| formula | space group | case | method | remark | result |
|---|---|---|---|---|---|
| bare monoclinic HfO2(-111) | - | band of the antisymmetric C-H stretch of CH3 bonded to N (the highest in wavenumber of 3 such; 2 modes per cell) at the reacting site after the step SiMe2(NMe2)2 → SiMe2(NMe2)* + NMe2*, 1.3 nm² cell | DFT-PBEsol | the product may have lower forms | avg. bond length (stretching bonds) 1.100 Å |
| acid hydrolysis of the Si-C bond of SiF$_3$-CH$_2$F by H$_3$O⁺ in water (cluster model of an as-deposited or plasma-treated low-k film) | - | 3 added explicit waters, c(etchant) = 1 mol/L, along the associative path | PBE0-D3(BJ)/SMD//B3LYP-D4 | this method missed its lab check; in ωB97M-V/SMD it lies below a neighboring minimum, so is no barrier from that side; probably too high, as the hydronium must stay beside the bond | ΔG at 25 °C from the separated reactants to the first transition state (Si–O bond formation with hydrogen transfer) 39.7 kJ/mol |
| a shorted capacitor of polar (Pca21) Hf0.5Zr0.5O2 (001) between Ti-ended TiN(111) electrodes | - | 8 cation planes thick, ordered alloy, rock-salt TiN strained to fit the film, abrupt single-domain model, polarization counted from cubic fluorite, with 1/2 O removed for each outermost cation at its top interface | r2SCAN+rVV10 | not checked against measurements; such voltages were far off in lab checks, mostly with the wrong sign | built-in bias from the top-minus-bottom electron barrier difference at zero electric displacement 0.11 V |
| Si(OH)$_3$-Ge(GeH$_3$)$_3$ + HO$_2$⁻ reaction in aqueous solution (Si–Ge bond oxidation, SiGe cluster model) | - | extra explicit H2O: 3, etchant: 1 mol/L, reaction type: multistep oxidation | r2SCAN-D4/SMD//B3LYP-D4 | this method missed its lab check; a structure keeps a stray imaginary mode; ωB97M-V's barriers for Ge and SiGe are far above those from measured etch rates | Gibbs free energy barrier at 25 °C (largest rise from the reactants or any preceding minimum) 36.5 kJ/mol; log₁₀(k$_{TST}$/s⁻¹) per bond (25 °C, [etchant] = 1 M) 6.4 |
| bare Ru(0001) | - | band of the antisymmetric C-H stretch of CH3 bonded to O (2 modes per cell) at the reacting site before the step OMe* → H2C=O* + H* (earlier: OMe is adsorbed alone), 1.0 nm² cell | r2SCAN+rVV10 | - | avg. bond length (stretching bonds) 1.093 Å; longitudinal interatomic force constant (Cartesian IFC) of the bond 30.0 eV/Å² |
| zinc-blende AlAs | - | substitutional tellurium impurity at the arsenic site paired with a substitutional silicon impurity at the aluminum site, charge 0, atom: Te with 3 Al at 2.63 to 2.64 Å, part of the defect | PBEsol ΔSCF on r2SCAN geometries | such values missed their lab check, which had only other elements; one k-point can split like atoms by about 0.3 eV | Te 3d binding energy minus that of tellurium substituting for arsenic in charge state +1 -0.85 eV |
| Y/Mo co-substituted Pca2₁ HfO$_2$ (Y on 12.5% of cation sites, Mo on 6.25% of cation sites) | - | zero stress, single Hf$_{26}$Y$_4$Mo$_2$O$_{64}$ SQS cell, homogeneous polarization switching with polar and spacer layers interchanged | DFT-r2SCAN | the same calculation in r2SCAN+rVV10 missed its lab check; another path to the same state is lower; real films switch at far lower fields | intrinsic E$_c$ from the steepest slope of the path (forward) 12.7 MV/cm; intrinsic E$_c$ from the steepest slope of the path (backward) 9.7 MV/cm |
| freestanding (111)-oriented monoclinic ZrO$_2$ (P21/c) thin film with a thickness of 5 cation layers | - | HCl coverage of 3 per 49 Å² on each side | LDA on r2SCAN+rVV10 geometries | not checked against measurements | γ$_{surf}$ (mean of both faces, relative to the crystal and free HCl at 0 K) -0.20 J m-2; E$_{form}$ from bulk monoclinic P21/c and free molecular HCl at 0 K -61.4 meV per cation |
| Si$_3$H$_8$* → SiH$_3$SiH$_2$SiH$_2$* + H* over Si-terminated NbSi$_2$(10-12) in the presence of 7.8 CH$_3$O per nm² | - | 1.53 nm² of surface per periodic cell | harmonic transition-state theory on optB88-vdW//rev-vdW-DF2 | the same calculation in rev-vdW-DF2 missed its lab check on clean surfaces' barriers; the barrier may be too high, as the path starts above the reactants' lowest state; the surface itself rearranges; the layer rearranges into a higher form than its reference, and a lower one may exist | log10 of the unblocked reaction probability per gas-surface encounter at 300 °C (no blocking by the layer) -17.8 |
| BaTiO$_3$ in the perovskite structure with 1 H_i and 1 Ti-site Y per 8 f.u. | - | most favorable arrangement found, cell and ions relaxed, space group P1, referred to pseudo-cubic axes a ≤ b ≤ c | PBEsol on r2SCAN+rVV10 geometries | this method missed its lab check | ion-clamped dielectric constant in the a direction 5.44; ε$_∞$ along b 5.31; clamped-ion dielectric constant in the c direction 5.17 |
| low-density amorphous InGaZnO$_4$ (5.53 g/cm³) | - | O atom (neighbours Ga at 1.93 Å (which has 4 O), Ga at 1.96 Å (4 O), Ga at 1.97 Å (4 O), Ga at 2.13 Å (5 O); 2.21 Å from the defect) at an O vacancy (charge +2; the missing O was bonded to 2 Ga and 1 Zn; nearest metals Ga at 1.8 Å, Zn at 2.0 Å, Ga at 2.1 Å, Ga at 3.3 Å and Ga at 3.7 Å) | LAK with a full core hole on r2SCAN geometries | such values missed their lab check; a learned potential made the glass | change in oxygen K-edge X-ray absorption onset energy from that of the same atom without the defect -0.29 eV; O K-edge XANES centroid shift (same atom, with defect minus without) -0.39 eV |
| Al(C$_2$H$_5$)$_3$Cl* → Al(C$_2$H$_5$)$_2$Cl* + C$_2$H$_5$* on Al-terminated NiAl(100) | - | - | optB88-vdW//rev-vdW-DF2 | the same calculation in rev-vdW-DF2 missed its lab check | activation energy from the adsorbed reactant 0.32 eV |
| NbAl$_3$ intermetallic | I4/mmm | cadmium diffusion via vacancies, substituting for Al, as a complex with a vacant Al site | RPBE on r2SCAN geometries | the same calculation in r2SCAN missed its lab check | activation energy for diffusion with a frozen-in vacancy concentration 0.92 eV |
| β-Si3N4 | P63/m | interstitial Rh, charge -2, spin 1/2, about C3h symmetry, nucleus: Rh with 3 Si at 2.45 to 2.47 Å and 3 N at 2.55 to 2.58 Å, part of the defect and with the most spin | DD-PBE0 on HSE06 geometries | this charge is never the stable one | Voronoi spin population of the atom 0.257 electrons |
| amorphous In-Zn oxide (In:Zn = 1:2) | - | Zn atom (bonded to 4 O; 3.40 Å from the defect) at interstitial H (charge +1; as a hydroxyl; nearest metals Zn at 2.5 Å, In at 2.6 Å, Zn at 2.6 Å, Zn at 2.6 Å and In at 3.0 Å) | DFT-r2SCAN | not checked against measurements; a learned potential made the glass; includes a lasting rearrangement of the glass; without the cell's charged background, about 0.2 eV higher per unit of positive charge; with the core hole its sign may differ | Zn 1s binding energy shift in the initial-state approximation, relative to the Zn mean in the pristine film -0.29 eV; Zn 1s BE shift (initial state only, same atom, defective minus pristine) 0.14 eV |
| bare Cu(111) | - | C atom (in a molecule with no bond to the surface; bonded to H and 2 C; one of 2 alike) of intact adsorbed pyrrole, coverage 1.14 per nm² | r2SCAN on r2SCAN+rVV10 geometries | a charge-transfer final state, so the main line may lie higher | Q$_{Bader}$ of C (final state, incl. core-hole charge) -1.25 e; increase in the adsorbate's Bader electron population with the core hole (an overestimate of the charge transfer) 0.49 |
| reaction Cr(C$_2$H$_4$)(CO)$_4$(g) + e⁻ → Cr(C$_2$H$_4$)(CO)$_3$⁻(g) + CO(g) | - | - | PBE0-D3(BJ)//ωB97X-D3(BJ) | not checked against measurements; the double hybrid and the other functionals disagree | thermodynamic energy threshold E$_{thr}$ at 0 K 0.05 eV |
| GaAlAs$_2$ (P-4m2) at a substitutional Se doping level of 1.4×10²¹/cm³ (6.25% of As positions) | - | ordered-alloy model without spin-orbit coupling, periodic arrangement of neutral dopant atoms, undoped bulk r2SCAN cell dimensions | DFT-r2SCAN | the same calculation in HSE06 missed its lab check | calculated bandgap shift upon doping, measured between the host-like band edges 0.014 eV |
| (111) facet of CdF$_2$ | - | ligand transfer F* + BCl3 → Cl* + BFCl2, which hands Cl to a top Cd atom (originally bonded to 7 F), simulation cell with a 1.50 nm² cross-section parallel to the surface | transition-state theory on HSE06-D3(BJ)//r2SCAN+rVV10 | r2SCAN+rVV10 missed its lab check on barriers; a barrierless path may exist; the saddle may be that of another motion | log10 of the unimolecular rate constant in s⁻¹ at 150 °C, adsorbed state to transition state 11.5; log10 of the unimolecular rate constant in s⁻¹ at 250 °C, adsorbed state to transition state 11.7; log10 of the unimolecular rate constant in s⁻¹ at 350 °C, adsorbed state to transition state 11.9 |
| amorphous In-Ga-Zn-O (In:Ga:Zn = 1:3:2) | - | O atom (bonded to 2 Ga and 1 Zn; 3.08 Å from the defect) at an O vacancy holding two H (charge +2; as one H on metal and a hydroxyl; the missing O was bonded to 2 Ga and 2 Zn; nearest metals Zn at 1.5 Å, Ga at 1.9 Å, Zn at 2.2 Å, Ga at 2.3 Å and Ga at 3.3 Å) | DFT-r2SCAN | not checked against measurements; a learned potential made the glass; without the cell's charged background, about 0.2 eV higher per unit of positive charge; with the core hole its sign may differ | O 1s binding energy shift in the initial-state approximation, relative to the O mean in the pristine film 0.18 eV; O 1s BE shift (initial state only, same atom, defective minus pristine) -0.06 eV |
| wurtzite GaN | P63mc | Be on Ga's site next to a vacancy of Ga, charge -2, spin 1, about C1 symmetry, nucleus: Ga with 4 N at 1.92 to 1.95 Å, 3.94 Å from the atom with the most spin | DFT-HSE06 | the isotropic part lacks core polarization | isotropic hyperfine parameter a(⁶⁹Ga) -49.2 MHz; ⁶⁹Ga anisotropic hyperfine parameter b (A∥ = a + 2b) 1.64 MHz |
| amorphous In-Ga-Zn-O (In:Ga:Zn = 1:1:2) | - | Ga atom (with a share of the trapped electrons; neighbours O at 1.85, 1.90 and 1.92 Å; nearest metal Zn at 2.57 Å; 1.43 Å from the defect) at an O vacancy (charge 0; the missing O was bonded to 1 Ga and 3 Zn; nearest metals Ga at 1.4 Å, Zn at 1.7 Å, Zn at 1.7 Å, Zn at 2.3 Å and Zn at 3.3 Å) | DFT-r2SCAN | such values missed their lab check; a learned potential made the glass | nuclear quadrupole coupling constant C_Q of ⁷¹Ga -15.2 MHz; EFG asymmetry parameter η 0.52 |
| zinc-blende ZnS | F-43m | interstitial H, net spin 1 μB at charge 0 and 0 μB at charge -1 | DFT-HSE06 | one charge is never the lowest (negative U); such energies were too low in their lab check | vertical photoluminescence energy for electron capture at charge 0 0.73 eV; E$_{abs}$ for electron photoemission to the conduction band from q = -1 (vertical) 2.59 eV; vertical photoluminescence energy for hole capture at charge -1 0.78 eV; E$_{abs}$ for hole photoemission to the valence band from q = 0 (vertical) 2.65 eV |
| wurtzite AlN | P63mc | Ga on Al's site next to interstitial N, charge +3, atom: Ga with 3 N at 1.86 to 1.87 Å, part of the defect | r2SCAN ΔSCF | such values missed their lab check, which had only other elements | Ga 2p binding energy minus that of gallium substituting for aluminum in charge state 0 2.33 eV; initial-state contribution to the Ga 2p core-level shift relative to substitutional Ga on the Al site in charge state 0 2.42 eV; final-state screening term in ΔE$_B$(Ga 2p) relative to Ga_Al(q = 0) -0.09 eV |
| reaction of SiH$_3$-SiH$_3$ with H2O in water breaking the Si-Si bond (Si cluster model) | - | associative route in pure H₂O, 4 explicit waters in addition to the reactants | r2SCAN-D4/SMD//B3LYP-D4 | this method missed its lab check | Gibbs free energy barrier at 25 °C (largest rise from the reactants or any preceding minimum) 120.4 kJ/mol; log₁₀(k$_{TST}$/s⁻¹) per bond (pure H₂O, 25 °C) -8.3 |
| OH-terminated α-cristobalite SiO$_2$(101) with 4.9 OH nm⁻² as single silanols | - | reaction O-H* + SiMe2Cl2 → O-SiMe2Cl* + HCl (first ligand exchange), calculated in a cell of 1.63 square nanometers | transition-state theory on HSE06-D3(BJ)//r2SCAN+rVV10 with a ωB97M-V cluster correction | r2SCAN+rVV10 missed its lab check on barriers | log10(r/s⁻¹) per free site from the gas at 1 Torr and 100 °C -4.7; log10(r/s⁻¹) per free site from the gas at 1 Torr and 200 °C -3.6; log10(r/s⁻¹) per free site from the gas at 1 Torr and 300 °C -2.9; log10(r/s⁻¹) per free site from the gas at 1 Torr and 400 °C -2.4; common logarithm of the rate coefficient in s⁻¹ for reaction from the adsorbed state at T = 100 °C -0.1; common logarithm of the rate coefficient in s⁻¹ for reaction from the adsorbed state at T = 200 °C 2.5 |
| amorphous In-Ga mixed oxide with a molar In-to-Ga ratio of 1:2 | - | O atom (bonded to 1 In and 2 Ga; 3.60 Å from the defect) at interstitial H (charge -1; as a hydroxyl; nearest metals Ga at 2.3 Å, Ga at 2.5 Å, In at 2.5 Å, Ga at 2.9 Å and In at 3.0 Å) | DFT-r2SCAN | such values missed their lab check; a learned potential made the glass; metals trap two of the electrons, and in HSE06 such forms are almost never as stable as charge +1; includes a lasting rearrangement of the glass | ¹⁷O quadrupole coupling constant (C_Q) 5.18 MHz; EFG asymmetry parameter η 0.18 |
| α-Al$_2$O$_3$ | - | substitutional mercury impurity at the aluminum site, charge +2, spin 1/2, about C1 symmetry, nucleus: O with 3 Al at 1.84 to 1.96 Å and 1 Hg at 2.10 Å, 4.22 Å from the atom with the most spin | DFT-HSE06 | - | PAW-sphere p spin population of the atom 0.225 electrons |
| lone Pt adatom on 1.5% biaxially compressed Al(111) | - | - | transition-state theory on PBEsol with r2SCAN+rVV10's prefactor | not checked against measurements; only a scale, as the barrier is under 3 kT | k$_{hop}$ per path along the easiest direction (T = 100 °C) 1.4e+11 s⁻¹; k$_{hop}$ per path along the easiest direction (T = 250 °C) 3.1e+11 s⁻¹; k$_{hop}$ per path along the easiest direction (T = 400 °C) 4.9e+11 s⁻¹ |
| amorphous Ga-Zn oxide (Ga:Zn = 1:2) | - | O atom (bonded to 1 Ga and 2 Zn; 2.95 Å from the defect) at an O vacancy (charge +2; the missing O was bonded to 1 Ga and 3 Zn; nearest metals Ga at 1.8 Å, Zn at 2.2 Å, Zn at 2.3 Å, Zn at 2.3 Å and Zn at 3.1 Å) | DFT-r2SCAN | not checked against measurements; a learned potential made the glass; without the cell's charged background, about 0.2 eV higher per unit of positive charge; with the core hole its sign may differ | O 1s binding energy shift in the initial-state approximation, relative to the O mean in the pristine film -0.41 eV; O 1s BE shift (initial state only, same atom, defective minus pristine) 0.35 eV |
| polar orthorhombic (Pca21) ZrO2 with Al on 6.25% of the cation sites and compensating vacancies on 1.56% of the O sites, with the dopants filling adjacent cation planes in turn, normal to the polar phase's c axis | - | stress-free, Zr30Al2O63 cell | DFT-r2SCAN | not checked against measurements | mean optical dielectric constant 4.90 |
| anosovite-type Ta$_3$N$_5$ | - | interstitial iron | r2SCAN with HSE06 band edges | a lower state may be missing; less sure for a partly filled d or f shell | (+2/+1) charge transition level above the VBM 1.48 eV; (+2/+1) charge transition level below the CBM 0.79 eV; (+1/0) charge transition level above the VBM 2.07 eV; (+1/0) charge transition level below the CBM 0.20 eV |